Simulation summary

[r²SCAN] Hf₂CuAuGa₂ [P3m1, trigonal]: N_5d(E_F) of Hf in states/(eV·Hf atom) = 0.49, N_3d(E_F) of Cu in states/(eV·Cu atom) = 0.087, N_5d(E_F) of Au in states/(eV·Au atom) = 0.076, N_4s(E_F) of Ga in states/(eV·Ga atom) = 0.006, N_4p(E_F) of Ga in states/(eV·Ga atom) = 0.098
[r²SCAN] AcNiSn₂ [Cmcm, orthorhombic]: N_6d(E_F) of Ac in states/(eV·Ac atom) = 0.49, N_5f(E_F) of Ac in states/(eV·Ac atom) = 0.090, N_3d(E_F) of Ni in states/(eV·Ni atom) = 0.57, N_5s(E_F) of Sn in states/(eV·Sn atom) = 0.037, N_5p(E_F) of Sn in states/(eV·Sn atom) = 0.25